Simulation summary

NbWMo3 in I4mm, (110) surface, 4.5 Å film | r2SCAN+SOC | density of states within about 0.2 eV of the Fermi level 1.028 states/eV per atom
Pt3SnSe8 in P-3m1, neutral vacant Se site (Va(Se)) (site 1 of 4), 36-atom supercell, elemental reference states | rVV10 | formation energy 1.78 eV